Computed values

Q: What does rev-vdW-DF2 give for the reaction RuH2(PF3)4* → RuH(PF3)4* + H* on Al-terminated RuAl(100) precovered with 4.3 C2H5 per nm² (1.61 nm² cell) (remark: the program warned about an electronic state)?
A: The TS Ru···H distance (bond cleavage) is 2.15 Å, the abs(ν_imag) at the TS, rigid slab is 586 cm⁻¹, the net Bader charge on the adsorbate in the activated complex is -0.82 e and the ZPE correction to Ea,fwd is -0.15 eV.